Calculated properties

- ZnO, vacant Zn site paired with Cu incorporated on the Zn sublattice (Vac_Zn–Cu_Zn), charge +1, spin 2, about C1 symmetry, nucleus: O with 3 Zn at 2.00 to 2.02 Å, 3.87 Å from the atom with the most spin: HSE06 (remark: the ground state is unsure; sensitive to the k-mesh) isotropic ¹⁷O hyperfine coupling a -13.5 MHz, axial ¹⁷O hyperfine coupling b (A∥ = a + 2b) -31.5 MHz, quadrupole coupling eQVzz/h of ¹⁷O -13.2 MHz, field-gradient asymmetry η 0.01, net spin on the atom (in its Voronoi cell) 0.852 electrons, net s spin on the atom (in its PAW sphere) 0.013 electrons
- pristine p(2×2)-reconstructed Ge(100) with buckled dimers, Cl atom (in Cl3Si; bonded to Si; one of 3 alike) of reacted SiCl4 (split into Cl3Si (on Ge) and Cl (on Ge)), coverage = 0.78/nm2: PBEsol ΔSCF on r2SCAN+rVV10 geometries (remark: not checked against measurements; other products may be lower) core-level Cl 2p3/2 binding-energy shift (relative to Cl bonded to Si in gaseous SiCl4) -2.23 eV
- proton bound to oxygen at the 180-degree domain wall on (010) in polar orthorhombic (Pca21) HfO2, with the tetragonal pattern reversed and the polar layers in register, which is locally Pbca, charge +1, defect at (0.25, 0.25, 0.25) of the non-polar parent's cell, 4-fold O site, one defect per 53 Å² of wall, wall moving with oxygen staying in its cation tetrahedron: HSE06 on r2SCAN+rVV10 geometries (remark: not checked against measurements) barrier for the same area of wall without the defect 1.934 eV
- the aqueous equilibrium [Ni(H2O)6]²⁺ + C2H2O2S²⁻ ⇌ [Ni(C2H2O2S)(H2O)4] + 2 H2O, ligand, in any protonation state: thioglycolate: ωB97M-V/C-PCM//B3LYP-D4 with no outer waters (remark: the same calculation in ωB97M-V/SMD missed its lab check) log10 of the binding constant at 25 °C 25.1
- amorphous GaZnO_x (Ga/Zn = 1/5), Zn atom (bonded to 5 O at 1.92 to 2.30 Å), melt-quench model no. 1, without defects: LAK on r2SCAN geometries (remark: such values missed their lab check; a learned potential made the glass) quadrupole coupling C_Q of ⁶⁷Zn -18.6 MHz
- SiH2(NHtBu)2 adsorbed on Ru(0001), with a quarter layer of O in hcp hollows (2×2), intact molecule, surface coverage 0.57 nm^-2: r2SCAN+rVV10 (remark: at best metastable, as a reacted form is lower in r2SCAN+rVV10) deformation energy of the surface 0.04 eV, deformation energy of the adsorbate 0.35 eV, interaction energy of the deformed adsorbate and surface -2.31 eV, nonlocal dispersion term of the adsorption energy -0.90 eV
- ZnInGaO4 [R3m], Nb on Zn's site: r2SCAN with HSE06 band edges (remark: a further charge may be stable) highest stable charge 3 e, lowest stable charge 1 e
- 3C-SiC, Cl interstitial defect (Cl_i), in the lowest-energy configuration along its migration path: r²SCAN (remark: a rival form or path lies close; not checked against measurements) relaxation volume (charge +1, Fermi level at the valence band top) 18.0 Å³, relaxation volume (charge +1, Fermi level at the conduction band bottom) 17.5 Å³
- α-Ti [P63/mmc], Au migration by the vacancy mechanism, path: the lowest for long-range travel within one plane, on Ti's site, paired with a vacancy of Ti: RPBE (remark: a rival form or path lies close; the same calculation in PBEsol missed its lab check) migration volume (positive if pressure raises the barrier) 1.9 Å³, slope of the migration barrier with tensile biaxial strain in the (001) plane -49 meV/%, slope of the migration barrier with tensile strain under uniaxial stress along [100] (minimum over orientations) -50 meV/%, slope of the migration barrier with tensile strain under uniaxial stress along [100] (maximum over orientations) 55 meV/%
- gas-phase reaction Zr(OMe)4(C2H4) → Zr(OMe)4 + C2H4: PBE0-D3(BJ) (remark: a ligand is only loosely held) shortest Zr-C distance to the leaving ligand in the reactant 3.539 Å, longest Zr-C distance to the leaving ligand in the reactant 3.547 Å, total Wiberg-Mayer bond order to the leaving ligand 0.05, Bader charge on the leaving ligand in the reactant 0.01 e, electronic dissociation energy to unrelaxed fragments 19 kJ/mol
- Re [#194], vacancy-trapped hydrogen, exposed to H2 gas at 1 bar, equilibrium vacancy population, compound formation suppressed: r2SCAN+rVV10 on rescaled r2SCAN geometries (remark: not checked against measurements) log10 of the solubility in H atoms per host atom (100 °C) -44.3, log10 of the solubility in H atoms per host atom (400 °C) -26.0, log10 of the solubility in H atoms per host atom (800 °C) -17.5
- aqueous-phase oxidation of Si(OH)3-GeH3 (a model cluster for SiGe) with H2O2 at the Si-Ge bond, stepwise oxidation mechanism, 3 additional explicit waters, etchant concentration 1 mol/L: LC-ωPBE-D3(BJ)/SMD//B3LYP-D4 (remark: this method missed its lab check) Gibbs energy of the reactant complex relative to the separated reactants (25 °C) 23.5 kJ/mol, Gibbs energy of the intermediate relative to the separated reactants (adduct, 25 °C) 79.2 kJ/mol, Gibbs energy of the second transition state relative to the separated reactants (Ge-O forms, Si-Ge breaks, O-O breaks and 2 H transfers, 25 °C) 113.7 kJ/mol, Gibbs energy of the product complex relative to the separated reactants (25 °C) -447.2 kJ/mol